{"compound": "Ca6Sc2O", "space_group": "Fm-3m", "method": "DFT-r2SCAN", "bulk modulus [GPa]": 30}
{"compound": "ZrHfCd2N4", "space_group": "P2/m, monoclinic", "system": "in the Mg2HfZrN4 lattice", "method": "DFT-PBEsol", "shear modulus (Hill average) [GPa]": 112.0, "Young's modulus (Hill average) [GPa]": 299.6, "Poisson's ratio (Hill average)": 0.338, "longitudinal speed of sound in a polycrystal [km/s]": 6.701, "transverse speed of sound in a polycrystal [km/s]": 3.314}
{"compound": "CuNaS", "space_group": "Pnma, orthorhombic", "system": "in the AgCuS lattice", "method": "DFT-HSE06", "calculated band gap [eV]": 1.54}
{"compound": "C28H32CdO9", "space_group": "C2, monoclinic", "method": "HSE06+D3(BJ)", "calculated band gap [eV]": 3.75}
{"compound": "PtCoRuNb", "space_group": "Pmmm, orthorhombic", "method": "DFT-r2SCAN", "longest distance from Nb to its first shell of neighbours [Å]": 2.733}
{"compound": "ordered AlAs0.4Sb0.6", "space_group": "R-3m, rhombohedral", "system": "-1% strain applied along the [0001] axis", "method": "PET-OMat-S (machine-learned potential)", "volume [Å³ per atom]": 21.5}
{"compound": "W3Ta2", "space_group": "I4/mmm, tetragonal", "method": "EAM (force field)", "shear modulus (Hill average) [GPa]": 113.7, "Young's modulus (Hill average) [GPa]": 296.8, "elastic constant C11 [GPa]": 380.9, "elastic constant C12 [GPa]": 189.9, "elastic constant C13 [GPa]": 189.8, "elastic constant C33 [GPa]": 384.5, "measured": "Ta0.4W0.6 (alloy, Im-3m): Young's modulus 290 GPa (polycrystal, powder metallurgy, read from smoothed curve)"}
{"compound": "Pb2IrCa", "space_group": "Cmcm, orthorhombic", "method": "DFT-HSE06", "calculated band gap [eV]": 0.00}
{"compound": "Ag8Al", "space_group": "C2/m", "method": "EAM (force field)", "shear modulus (Hill average) [GPa]": 29.81, "Young's modulus (Hill average) [GPa]": 81.34, "Poisson's ratio (Hill average)": 0.364, "longitudinal speed of sound in a polycrystal [km/s]": 3.802, "transverse speed of sound in a polycrystal [km/s]": 1.756, "elastic Debye temperature [K]": 229.1}
{"compound": "Ag6Cu", "space_group": "R-3", "method": "MACE-MPA-0 (machine-learned potential)", "elastic constant C44 [GPa]": 21.29, "Poisson's ratio (Hill average)": 0.371, "longitudinal speed of sound in a polycrystal [km/s]": 3.498, "transverse speed of sound in a polycrystal [km/s]": 1.585, "elastic Debye temperature [K]": 205.9}
{"compound": "MnB2", "space_group": "Pmmn, orthorhombic", "method": "rSCAN", "net moment [μB per atom]": 0.28, "measured": "MnB2 (AlB2 type, P6/mmm): saturation moment per atom 0.0833 μB (bulk magnetic measurements)"}
{"compound": "3R-CuYO2", "system": "biaxially strained by -1.2% in the (10-10) plane", "method": "G0W0+BSE", "binding energy of the lowest direct exciton [eV]": 0.844, "energy of the lowest bright exciton [eV]": 3.302, "refractive index at 589 nm with excitons": 2.419}
{"compound": "ReTe2Cl12", "space_group": "P-1, triclinic", "system": "[001] axis strained by +2.4%, remaining dimensions unchanged", "method": "r2SCAN-L", "net moment [μB per atom]": 0.20}
{"compound": "fergusonite TaLuO4", "space_group": "C2/c, monoclinic", "system": "biaxially strained by -1% in the (100) plane", "method": "DFT-HSE06", "mean electron mass [electron masses]": 1.41}
{"compound": "VPbO3", "space_group": "P2_1/m, monoclinic", "method": "DFT-r2SCAN", "calculated band gap [eV]": 1.02}
{"compound": "AlPt4Ti5", "space_group": "P4/mmm, tetragonal", "method": "MACE-MPA-0 (machine-learned potential)", "lowest optical phonon at the zone centre (negative if imaginary) [cm⁻¹]": 50.74}